Calculated properties

Task: estimate the r2SCAN result for the Mg–Cu complex (Mg_Si–Cuᵢ) in quartz (silicon dioxide) [No. 154] (lowest-energy structure taken separately for each charge) (remark: not checked against measurements).
Answer: lowest principal value of the elastic dipole (positive if it expands the crystal) (charge -1, Fermi level at the valence band top) 3.5 eV, middle principal value of the elastic dipole (positive if it expands the crystal) (charge -1, Fermi level at the valence band top) 4.1 eV and highest principal value of the elastic dipole (positive if it expands the crystal) (charge -1, Fermi level at the valence band top) 12.2 eV

Q: What does HSE06 give for the La–Cu complex (La_Hf–Cuᵢ) in baddeleyite-type hafnium dioxide (lowest-energy structure taken separately for each charge) (remark: the supercell may bias an open shell's anisotropy; not checked against measurements)?
A: The lowest principal value of the elastic dipole (positive if it expands the crystal) (charge +1, Fermi level at the valence band top) is 21.5 eV, the middle principal value of the elastic dipole (positive if it expands the crystal) (charge +1, Fermi level at the valence band top) is 24.4 eV and the highest principal value of the elastic dipole (positive if it expands the crystal) (charge +1, Fermi level at the valence band top) is 35.4 eV.

Task: estimate the r2SCAN result for Al on Si's site next to Mg on Si's site in 4H-SiC [P63mc] (in its lowest form at each charge) (remark: the pair may not be bound; not checked against measurements).
Answer: lowest principal value of the elastic dipole (positive if it expands the crystal) (charge -2, Fermi level at the valence band top) 11.5 eV, middle principal value of the elastic dipole (positive if it expands the crystal) (charge -2, Fermi level at the valence band top) 16.3 eV and highest principal value of the elastic dipole (positive if it expands the crystal) (charge -2, Fermi level at the valence band top) 20.6 eV

Q: What does DD-r²SCAN give for Ca on Al's site next to Si on Al's site in alpha-Al2O3 [R-3c] (in its lowest form at each charge) (remark: not checked against measurements)?
A: The lowest principal value of the elastic dipole (positive if it expands the crystal) (charge 0) is 9.6 eV, the middle principal value of the elastic dipole (positive if it expands the crystal) (charge 0) is 17.5 eV and the highest principal value of the elastic dipole (positive if it expands the crystal) (charge 0) is 17.5 eV.